Simulation summary

| formula | symmetry | system | theory | acceptor level above the VBM [eV] | depth of the defect's deepest level from the nearer band edge [eV] | E_f(H_i⁺) at the VBM referenced to H2(g) [eV] |
|---|---|---|---|---|---|---|
| RbK2Tl2In2I7 | I4/mmm | H interstitial defect | r2SCAN, against HSE06's band edges | 0.94 | 0.94 | 1.00 |